DFT results

EuB2O2S2 (C2/c) / r2SCAN meta-GGA / V/N: 17.1 Å^3/atom
NiMn2Sb2 (P-6m2) / r2SCAN meta-GGA / magnetic moment per atom: 0.00 μB/atom
Hg3Ga6S11 (P1) / r2SCAN meta-GGA / ΔH_f: -0.62 eV/atom
HgCuPS4 (Pna21) / r²SCAN+rVV10 / calculated bandgap energy: 1.37 eV
Pt2Al (Pnma) / DFT (PBE) / V/N: 14.9 Å^3/atom
PdCs2I2Br4 (Cmmm) / HSEsol / ΔH_f: -1.05 eV/atom
Zn2Pd4Pr (I4/mmm) / r2SCAN meta-GGA (remark: 4f moments left out) / magnetic moment per atom: 0.00 μB/atom
MnCuTeO6 (P1) / r²SCAN+U / maximum local moment m_max: 2.58 μB / μ_0M_s: 0.23 T
HgAsO3 (P-31m) / r²SCAN+D4 / ΔH_f: -1.09 eV/atom
BeCuLiS2 (P3m1) / r²SCANh / V/N: 14.6 Å^3/atom
Ti2PbBaO6 (Pmm2) / r2SCAN meta-GGA / G: 60 GPa / elastic modulus (E): 147 GPa
KRh2Sb2 (I4/mmm), no spin / r2SCAN meta-GGA / V/N: 25.2 Å^3/atom